DFT results

[LAK on r2SCAN geometries] InGaZnO4 with an amorphous structure, O atom (bonded to 2 In and 1 Ga; 3.55 Å from the defect) at an O vacancy holding one H (charge -1; as H on metal; the missing O was bonded to 2 In and 2 Zn; nearest metals In at 2.0 Å, Zn at 2.0 Å, In at 2.5 Å, Zn at 2.8 Å and Ga at 3.6 Å) (remark: such values missed their lab check; a learned potential made the glass; it may ionize in a larger cell; metals trap two of the electrons, and in HSE06 such forms are almost never as stable as charge +1): ¹⁷O quadrupolar coupling constant C_Q = 3.80 MHz